At the DFT-r2SCAN level, Ge1 N2 Sb1 Ti4 (space group P-6m2) shows a minimum Ti–N interatomic distance of 2.11 Å, a minimum Ti–Ge interatomic distance of 2.72 Å and a minimum Ti–Sb interatomic distance of 2.85 Å.